Relaxed structures from a DFT study of As on Se's site at the Se core of the 30° Shockley partial in ZnSe (F-43m)

They can include metastable forms and reference structures, such as a clean host or a free molecule. Learned potentials proposed many of the starting structures, and made any amorphous part.

The defect in the dipole's cell (AsSe287Zn288, charge -1), relaxed in r2SCAN:
576
Lattice="21.4935 -19.6491 0.9503 20.2659 19.6491 -1.1305 0 0 16.0278" pbc="T T T"
Se 11.005 9.382 -0.529
Zn 27.241 10.268 -0.531
Se 27.236 12.69 -0.499
Se 15.689 6.113 -0.374
Zn 24.957 6.981 -0.414
Se 17.987 9.386 -0.378
Se 24.939 9.416 -0.435
Zn 13.328 10.18 -0.435
Zn 20.3 10.211 -0.378
Se 13.352 12.659 -0.434
Se 20.311 12.664 -0.359
Zn 15.683 13.46 -0.365
Zn 22.632 13.503 -0.394
Zn 22.724 3.689 -0.264
Se 22.668 6.134 -0.348
Zn 17.997 6.925 -0.343
Se 22.662 15.948 -0.329
Zn 18.071 16.758 -0.278
Se 20.444 2.855 -0.238
Se 18.338 -0.418 -0.056
Se 25.25 -0.427 -0.064
Zn 20.611 0.407 -0.075
Zn 27.49 0.464 -0.089
Zn 13.681 0.379 -0.036
Se 16.152 -3.688 0.136
Se 23.118 -3.685 0.097
Zn 18.436 -2.865 0.084
Zn 25.423 -2.886 0.127
Se 30.2 -3.629 0.235
Se 13.914 -6.962 0.313
Se 27.862 -6.948 0.256
Zn 30.183 -6.136 0.33
Zn 11.547 -2.861 0.264
Zn 9.292 -6.139 0.522
Se 9.269 -3.732 0.58
Zn 32.551 -2.918 0.572
Se 37.225 -3.722 0.656
Zn 4.728 -2.849 0.728
Se 4.795 -0.401 0.838
Se 32.764 -0.42 0.848
Se 39.678 -0.429 0.797
Zn 37.406 0.415 0.849
Zn 2.536 0.424 0.948
Zn 9.399 0.27 1.073
Se 37.579 2.862 1.054
Zn 5.125 3.666 1.203
Zn 33.082 3.795 1.197
Se 33.068 6.207 1.263
Zn 30.739 0.669 1.398
Se 9.81 2.764 1.394
Se 30.754 3.032 1.449
Zn 7.515 6.898 1.427
Se 12.162 6.043 1.545
Zn 28.413 7.034 1.453
Se 28.409 9.451 1.459
Zn 26.087 13.513 1.521
Zn 12.165 3.525 1.602
Se 26.133 6.158 1.585
Zn 14.474 6.876 1.617
Se 14.489 9.359 1.575
Se 21.464 9.394 1.623
Zn 16.808 10.178 1.623
Zn 23.771 10.231 1.576
Se 16.833 12.646 1.637
Se 23.771 12.669 1.601
Zn 19.157 13.474 1.65
Se 16.952 2.848 1.732
Se 23.902 2.856 1.748
Zn 26.16 3.727 1.662
Se 19.184 6.12 1.667
Zn 21.485 6.946 1.653
Se 19.2 15.931 1.717
Zn 21.533 16.775 1.688
Zn 19.243 3.665 1.75
Se 21.793 -0.422 1.941
Se 28.709 -0.411 1.94
Zn 17.133 0.394 1.924
Zn 24.066 0.413 1.922
Se 14.869 -0.425 1.984
Se 24.246 -16.768 2.11
Zn 19.643 -15.946 2.131
Se 19.627 -3.684 2.096
Zn 14.963 -2.866 2.133
Zn 21.923 -2.874 2.087
Se 19.702 -13.494 2.205
Se 26.658 -13.507 2.236
Zn 22.031 -12.676 2.192
Se 22.042 -10.217 2.212
Zn 17.414 -9.386 2.243
Zn 24.366 -9.415 2.235
Se 17.382 -6.948 2.221
Se 24.354 -6.949 2.197
Zn 26.673 -6.157 2.246
Zn 19.685 -6.132 2.179
Se 26.638 -3.679 2.152
Zn 28.958 -2.9 2.195
Zn 15.125 -12.638 2.285
Se 29.014 -10.257 2.332
Se 15.104 -10.21 2.317
Zn 12.749 -6.129 2.322
Se 12.698 -3.717 2.272
Zn 31.336 -9.451 2.411
Se 31.349 -6.956 2.353
Zn 10.463 -9.39 2.466
Se 10.449 -6.976 2.504
Zn 33.684 -6.186 2.515
Se 33.728 -3.702 2.577
Zn 8.139 -2.831 2.599
Se 5.824 -3.713 2.715
Zn 36.083 -2.907 2.662
Se 36.226 -0.438 2.839
Zn 40.847 0.417 2.811
Se 1.359 -0.416 2.935
Zn 6.009 0.351 2.855
Zn 33.986 0.461 2.874
Se 8.216 -0.478 2.986
Zn 36.476 3.716 3.069
Se 6.262 2.831 3.205
Se 34.149 2.885 3.179
Zn 31.913 7.026 3.284
Zn 8.665 3.49 3.419
Se 8.669 6.028 3.427
Se 29.592 6.233 3.443
Zn 29.554 3.828 3.468
Zn 10.986 6.86 3.53
Se 11 9.361 3.475
Zn 27.238 10.258 3.477
Se 27.233 12.678 3.509
Se 13.425 2.796 3.648
Se 15.683 6.1 3.631
Zn 24.954 6.975 3.593
Se 17.982 9.379 3.629
Se 24.936 9.409 3.572
Zn 13.321 10.168 3.57
Zn 20.295 10.205 3.628
Se 13.348 12.65 3.571
Se 20.306 12.658 3.648
Zn 15.679 13.455 3.64
Zn 22.626 13.496 3.614
Se 27.336 2.888 3.67
Zn 15.716 3.629 3.71
Zn 22.721 3.685 3.742
Se 22.664 6.13 3.658
Zn 17.991 6.917 3.662
Se 22.652 15.94 3.679
Zn 18.068 16.756 3.728
Se 20.44 2.852 3.767
Se 11.413 -0.504 3.916
Se 18.329 -0.42 3.94
Se 25.252 -0.427 3.942
Zn 20.605 0.404 3.926
Zn 27.492 0.464 3.918
Zn 13.625 0.316 3.993
Se 20.766 -16.778 4.127
Zn 23.111 -15.954 4.119
Se 16.153 -3.688 4.144
Se 23.119 -3.686 4.104
Zn 18.437 -2.867 4.09
Zn 25.424 -2.886 4.134
Se 23.172 -13.492 4.194
Zn 18.567 -12.664 4.216
Zn 25.512 -12.696 4.237
Se 18.567 -10.218 4.242
Se 25.527 -10.223 4.246
Zn 20.882 -9.402 4.215
Se 20.861 -6.949 4.186
Zn 16.208 -6.124 4.226
Zn 23.171 -6.145 4.191
Se 30.199 -3.63 4.242
Se 16.247 -13.493 4.276
Zn 13.942 -9.387 4.33
Zn 27.859 -9.436 4.323
Se 13.913 -6.963 4.321
Se 27.86 -6.949 4.265
Zn 30.182 -6.137 4.337
Zn 11.55 -2.845 4.313
Se 11.629 -10.206 4.455
Zn 9.29 -6.152 4.53
Se 9.271 -3.757 4.568
Zn 32.55 -2.919 4.579
Se 37.222 -3.726 4.662
Zn 4.719 -2.86 4.741
Se 4.775 -0.416 4.849
Se 39.675 -0.431 4.802
Se 32.764 -0.421 4.856
Zn 37.404 0.414 4.856
Zn 2.527 0.422 4.954
Se 37.578 2.862 5.061
Zn 5.132 3.658 5.208
Zn 33.082 3.795 5.204
Se 33.067 6.207 5.27
Zn 30.739 0.668 5.407
Zn 7.526 6.873 5.416
Se 9.892 2.751 5.469
Se 30.753 3.032 5.456
Zn 28.412 7.032 5.46
Se 28.408 9.448 5.468
Zn 26.085 13.504 5.529
Zn 12.203 3.578 5.62
Se 12.18 6.075 5.553
Se 26.133 6.157 5.592
Zn 14.491 6.891 5.625
Se 14.494 9.369 5.582
Se 21.462 9.392 5.63
Zn 16.812 10.183 5.629
Zn 23.77 10.228 5.583
Se 16.833 12.649 5.644
Se 23.767 12.665 5.607
Se 16.951 2.849 5.735
Zn 26.16 3.726 5.668
Se 19.184 6.121 5.673
Zn 21.484 6.945 5.659
Zn 19.157 13.474 5.656
Se 19.198 15.931 5.724
Zn 21.53 16.775 5.696
Zn 10.137 0.239 5.8
Se 23.902 2.856 5.753
Zn 19.242 3.666 5.755
Se 21.793 -0.422 5.942
Se 28.709 -0.411 5.947
Zn 17.147 0.399 5.931
Zn 24.066 0.413 5.926
Se 14.89 -0.432 5.985
Se 24.248 -16.772 6.118
Zn 19.641 -15.946 6.138
Se 19.628 -3.684 6.101
Zn 21.923 -2.873 6.093
Se 19.7 -13.494 6.213
Se 26.661 -13.514 6.24
Zn 22.029 -12.676 6.2
Se 22.04 -10.217 6.22
Zn 17.413 -9.387 6.25
Zn 24.364 -9.415 6.242
Se 17.383 -6.948 6.227
Se 24.352 -6.948 6.204
Zn 19.685 -6.132 6.185
Se 26.637 -3.679 6.159
Zn 14.972 -2.87 6.152
Zn 28.957 -2.9 6.202
Zn 15.124 -12.641 6.291
Se 29.017 -10.275 6.331
Se 15.104 -10.214 6.322
Zn 26.671 -6.156 6.253
Zn 12.748 -6.143 6.338
Se 12.709 -3.731 6.289
Zn 31.335 -9.458 6.413
Se 31.348 -6.961 6.358
Zn 10.462 -9.393 6.476
Se 10.447 -6.981 6.516
Zn 33.683 -6.189 6.52
Se 33.728 -3.704 6.584
Zn 8.135 -2.858 6.571
Se 5.818 -3.726 6.721
Zn 36.083 -2.908 6.669
Se 36.227 -0.439 6.847
Zn 6.028 0.384 6.824
Zn 40.841 0.418 6.817
Se 1.35 -0.417 6.942
Zn 33.987 0.461 6.881
Se 8.189 -0.524 6.967
Zn 36.476 3.717 7.077
Se 6.289 2.846 7.208
Se 34.149 2.885 7.186
Zn 31.912 7.025 7.293
Zn 8.698 3.516 7.445
Se 8.676 6.045 7.436
Zn 29.553 3.827 7.476
Se 29.591 6.231 7.451
Zn 10.993 6.874 7.54
Se 11.003 9.373 7.482
Zn 27.24 10.263 7.485
Se 27.237 12.681 7.518
Se 15.693 6.111 7.64
Zn 24.957 6.977 7.6
Se 17.986 9.385 7.636
Se 24.938 9.411 7.579
Zn 13.325 10.175 7.577
Zn 20.299 10.21 7.636
Se 13.35 12.656 7.578
Zn 15.681 13.459 7.648
Zn 22.628 13.502 7.62
Se 13.448 2.821 7.663
Se 27.335 2.887 7.678
Zn 15.739 3.641 7.724
Zn 22.724 3.688 7.747
Se 22.667 6.132 7.664
Zn 17.999 6.924 7.671
Se 20.308 12.662 7.654
Se 22.656 15.945 7.684
Zn 18.071 16.758 7.737
Se 20.444 2.855 7.771
Se 11.432 -0.455 7.94
Se 18.345 -0.418 7.942
Se 25.249 -0.426 7.949
Zn 20.616 0.408 7.932
Zn 27.49 0.464 7.925
Zn 13.677 0.35 7.978
Se 20.765 -16.777 8.134
Zn 23.111 -15.954 8.124
Se 23.117 -3.684 8.112
Zn 18.442 -2.865 8.097
Zn 25.423 -2.884 8.14
Se 23.173 -13.492 8.199
Zn 18.566 -12.663 8.224
Zn 25.515 -12.697 8.238
Se 25.528 -10.223 8.249
Zn 20.88 -9.4 8.223
Se 20.859 -6.947 8.194
Zn 16.21 -6.124 8.234
Zn 23.169 -6.143 8.198
Se 16.16 -3.69 8.157
Se 30.199 -3.631 8.248
Se 16.245 -13.492 8.284
Se 18.565 -10.216 8.25
Zn 13.944 -9.396 8.337
Zn 27.862 -9.442 8.32
Se 13.921 -6.975 8.327
Se 27.862 -6.953 8.268
Zn 30.182 -6.139 8.342
Zn 11.53 -2.853 8.292
Se 11.628 -10.207 8.465
Zn 9.296 -6.142 8.543
Se 9.26 -3.746 8.574
Zn 32.55 -2.919 8.585
Se 37.224 -3.723 8.669
Zn 4.724 -2.847 8.741
Se 4.781 -0.403 8.828
Se 39.678 -0.429 8.814
Se 32.763 -0.421 8.862
Zn 37.407 0.414 8.865
Zn 2.532 0.423 8.952
Se 37.578 2.862 9.068
Zn 5.138 3.661 9.206
Zn 33.082 3.795 9.212
Se 33.068 6.207 9.278
Zn 30.739 0.668 9.413
Zn 7.524 6.888 9.419
Se 9.905 2.761 9.486
Se 30.753 3.032 9.463
Zn 28.413 7.033 9.468
Se 28.409 9.45 9.476
Zn 26.084 13.515 9.532
Zn 12.213 3.593 9.641
Se 12.186 6.091 9.56
Se 26.133 6.158 9.6
Zn 14.498 6.903 9.632
Se 14.499 9.38 9.589
Se 21.467 9.397 9.637
Zn 16.818 10.191 9.636
Zn 23.773 10.233 9.589
Se 23.769 12.669 9.613
Se 16.967 2.858 9.746
Zn 26.16 3.727 9.676
Se 19.192 6.128 9.68
Zn 21.491 6.95 9.666
Se 16.838 12.656 9.651
Zn 19.163 13.48 9.664
Se 19.206 15.936 9.732
Zn 21.54 16.779 9.703
Se 23.901 2.857 9.761
Zn 19.254 3.673 9.763
Zn 17.157 0.403 9.926
Zn 24.065 0.414 9.935
Se 14.905 -0.414 9.98
Se 21.791 -0.419 9.954
Se 28.708 -0.41 9.954
Zn 10.228 0.271 9.961
Se 24.253 -16.769 10.121
Zn 19.641 -15.946 10.144
Se 19.626 -3.681 10.113
Zn 14.954 -2.852 10.148
Zn 21.922 -2.871 10.102
Se 19.701 -13.494 10.219
Se 26.662 -13.509 10.243
Zn 22.029 -12.675 10.205
Se 22.041 -10.216 10.226
Zn 24.364 -9.413 10.246
Se 17.382 -6.945 10.238
Se 24.353 -6.946 10.209
Zn 19.683 -6.128 10.194
Se 26.637 -3.678 10.165
Zn 28.957 -2.9 10.208
Zn 15.124 -12.639 10.301
Se 29.018 -10.264 10.336
Se 15.104 -10.212 10.335
Zn 17.413 -9.384 10.259
Zn 26.672 -6.155 10.255
Zn 12.749 -6.131 10.33
Se 12.701 -3.726 10.272
Zn 31.336 -9.45 10.42
Se 31.35 -6.955 10.365
Zn 10.461 -9.386 10.484
Se 10.448 -6.974 10.529
Zn 33.685 -6.185 10.527
Se 33.729 -3.701 10.591
Zn 8.135 -2.826 10.586
Se 5.819 -3.715 10.725
Zn 36.084 -2.906 10.676
Zn 6.01 0.389 10.814
Zn 40.854 0.418 10.826
Se 36.227 -0.437 10.854
Zn 33.987 0.461 10.888
Se 8.162 -0.501 10.986
Se 1.368 -0.412 10.953
Zn 36.477 3.717 11.084
Se 6.284 2.856 11.212
Se 34.149 2.886 11.193
Zn 31.913 7.028 11.299
Zn 8.694 3.537 11.441
Se 8.674 6.065 11.438
Zn 29.554 3.829 11.483
Se 29.592 6.233 11.458
Zn 10.994 6.884 11.544
Se 11.004 9.381 11.489
Zn 27.238 10.263 11.491
Se 27.231 12.682 11.523
Se 15.707 6.135 11.646
Zn 24.957 6.978 11.608
Se 17.995 9.398 11.643
Se 24.937 9.413 11.587
Zn 13.327 10.18 11.584
Zn 20.308 10.219 11.643
Se 13.352 12.661 11.586
Zn 22.636 13.509 11.626
Se 13.476 2.857 11.664
Se 27.336 2.888 11.685
Zn 15.755 3.669 11.728
Se 22.667 6.134 11.672
Zn 18.012 6.939 11.677
Se 20.316 12.67 11.662
Zn 15.684 13.462 11.655
Se 22.669 15.954 11.694
Zn 18.073 16.759 11.743
Se 20.444 2.856 11.782
Zn 22.724 3.689 11.757
As 11.464 -0.433 11.914
Zn 20.606 0.407 11.943
Zn 27.49 0.465 11.932
Se 18.331 -0.413 11.958
Se 25.25 -0.426 11.957
Zn 13.652 0.357 11.98
Se 20.767 -16.777 12.139
Zn 23.112 -15.953 12.125
Se 23.118 -3.684 12.119
Zn 18.431 -2.86 12.105
Zn 25.424 -2.886 12.147
Se 23.173 -13.49 12.205
Zn 18.568 -12.663 12.231
Zn 25.512 -12.692 12.239
Zn 20.883 -9.4 12.23
Se 20.86 -6.947 12.2
Zn 16.203 -6.114 12.24
Zn 23.171 -6.144 12.205
Se 16.146 -3.679 12.16
Se 16.247 -13.492 12.292
Se 18.567 -10.216 12.257
Se 25.528 -10.218 12.254
Zn 13.942 -9.381 12.346
Zn 27.859 -9.429 12.322
Se 13.912 -6.958 12.335
Se 27.861 -6.944 12.273
Zn 30.184 -6.135 12.349
Se 30.2 -3.628 12.255
Zn 11.511 -2.765 12.269
Se 11.629 -10.204 12.471
Zn 9.285 -6.133 12.551
Se 9.253 -3.741 12.587
Zn 32.551 -2.918 12.592
Se 37.226 -3.72 12.676
Zn 4.737 -2.835 12.746
Se 39.681 -0.427 12.818
Se 4.804 -0.388 12.86
Se 32.764 -0.42 12.869
Zn 37.408 0.415 12.87
Zn 2.544 0.423 12.971
Se 37.58 2.863 13.075
Zn 5.122 3.675 13.196
Zn 33.082 3.795 13.218
Se 33.069 6.207 13.284
Zn 30.739 0.669 13.42
Zn 7.512 6.917 13.408
Se 9.881 2.819 13.501
Se 30.754 3.033 13.47
Zn 28.413 7.034 13.475
Se 28.409 9.452 13.482
Zn 26.096 13.53 13.537
Zn 12.202 3.602 13.609
Se 12.186 6.1 13.567
Se 26.134 6.159 13.607
Zn 14.499 6.906 13.636
Se 14.5 9.383 13.597
Se 21.47 9.402 13.645
Zn 16.819 10.192 13.643
Zn 23.777 10.241 13.597
Se 23.779 12.681 13.621
Zn 26.16 3.727 13.683
Se 19.192 6.128 13.689
Zn 21.491 6.953 13.674
Se 16.839 12.657 13.659
Zn 19.163 13.48 13.67
Se 19.206 15.936 13.738
Zn 21.539 16.779 13.708
Zn 10.216 0.287 13.755
Se 16.963 2.856 13.755
Se 23.902 2.857 13.769
Zn 19.251 3.673 13.773
Zn 24.064 0.414 13.942
Se 14.896 -0.417 14.008
Se 21.79 -0.42 13.961
Se 28.709 -0.41 13.961
Zn 17.151 0.401 13.955
Se 24.247 -16.766 14.127
Se 19.625 -3.681 14.116
Zn 21.921 -2.872 14.108
Zn 19.644 -15.945 14.151
Se 19.703 -13.494 14.226
Se 26.657 -13.498 14.247
Zn 22.032 -12.675 14.212
Se 22.043 -10.216 14.233
Se 17.381 -6.945 14.241
Se 24.354 -6.948 14.217
Zn 19.683 -6.129 14.199
Se 26.638 -3.678 14.173
Zn 14.951 -2.854 14.16
Zn 28.958 -2.899 14.216
Zn 15.125 -12.637 14.306
Se 15.104 -10.209 14.338
Se 29.015 -10.244 14.34
Zn 17.413 -9.383 14.264
Zn 24.367 -9.414 14.254
Zn 26.673 -6.156 14.266
Zn 12.746 -6.119 14.346
Se 12.686 -3.712 14.268
Zn 31.339 -9.446 14.428
Se 31.351 -6.951 14.373
Zn 10.462 -9.386 14.49
Se 10.448 -6.973 14.531
Zn 33.686 -6.184 14.535
Se 33.729 -3.699 14.598
Zn 8.175 -2.843 14.614
Se 5.843 -3.69 14.735
Zn 36.085 -2.905 14.683
Zn 40.85 0.419 14.833
Se 36.228 -0.437 14.86
Zn 5.98 0.439 14.866
Zn 33.987 0.462 14.894
Se 1.363 -0.412 14.96
Se 8.202 -0.432 14.955
Zn 36.477 3.718 15.09
Se 6.268 2.888 15.215
Se 34.15 2.886 15.2
Zn 31.913 7.025 15.305
Zn 8.661 3.644 15.422
Se 8.659 6.127 15.441
Zn 29.554 3.828 15.49
Se 29.592 6.233 15.464
Zn 11 6.886 15.555
Se 13.441 2.829 15.664
Se 27.336 2.888 15.692
Zn 15.738 3.644 15.734
Se 11.446 -0.468 15.975
Se 20.767 -16.776 16.147
Zn 23.112 -15.952 16.136
Se 23.175 -13.49 16.214
Zn 18.568 -12.663 16.237
Zn 20.883 -9.401 16.236
Se 20.86 -6.948 16.206
Zn 16.208 -6.122 16.247
Zn 23.171 -6.145 16.212
Se 16.247 -13.491 16.298
Zn 25.516 -12.694 16.254
Se 18.567 -10.216 16.262
Se 25.529 -10.221 16.265
Zn 27.861 -9.436 16.339
Zn 13.943 -9.385 16.351
Se 11.63 -10.207 16.476
